Computed values

| compound | symmetry | case | method | remark | surface energy [J/m2] | lab value |
|---|---|---|---|---|---|---|
| hafnium oxide HfO2 | Pca21, no. 29 | (010) facet, slab thickness = 10.0 Å | MACE-MPA-0+D3(BJ) (machine-learned potential) | - | 2.0 | - |
| magnesium zinc mercury oxide Mg3Zn2HgO6 | C2, no. 5 | (100) facet, slab thickness = 4.9 Å | PET-OMAD-S+D3(BJ) (machine-learned potential) | - | 1.5 | - |
| 1H-AlCaSi | P-6m2, no. 187 | (11-20) facet, slab thickness = 10.5 Å | PET-MAD-S 1.6 (machine-learned potential) | - | 1.1 | - |
| ordered Zn0.5Cd0.5O | P4/mmm, no. 123 | (110) facet, slab thickness = 9.0 Å | r2SCAN+D4 | - | 0.7 | - |
| ordered In0.5Ga0.5N | P3m1, no. 156 | (11-20) facet, slab thickness = 8.4 Å | PBEsol | - | 1.4 | - |
| In3PAsSb | Imm2 | (010) surface, 10.9 Å film | WC | doubtful: it includes the strain energy of another functional's geometry | 0.5 | - |
| rutile-type ZrO2 | P42/mnm, no. 136 | (100) facet, slab thickness = 7.4 Å | PBEsol | - | 1.3 | ZrO2 (monoclinic, P21/c): mean surface energy = 1.9 J/m² (surface enthalpy, derived from calorimetric data) |
| yttrium scandium indium nitride YScInN3 | Imm2, no. 44 | (010) facet, slab thickness = 7.1 Å | PW91 | doubtful: it includes the strain energy of another functional's geometry | 1.0 | - |